Hf4InGaN2 [P-6m2, #187], S substituting for N, 1 in 8 / r²SCAN / length of lattice vector a 3.256 Å / unit-cell edge length c 14.34 Å / ⟨d⟩ from the doped site to its 6 NNs 2.407 Å / ΔV_atom/V_atom 2.477 %
HfSn3S5Se3 [Pm, #6], 2D sheet, 1 layer / r2SCAN+rVV10+SOC / ionization potential (IP) 6.32 eV
PtPbAsO6 [P312, #149], neutral O self-interstitial, 27-atom cell, from the pure elements / HSE06 (remark: doubtful: it includes the strain energy of another functional's geometry) / formation enthalpy 1.42 eV
Hf3Ti2In(010) surface [Cmmm, #65], 6.6 Å film / r2SCAN+SOC / workfunction 3.88 eV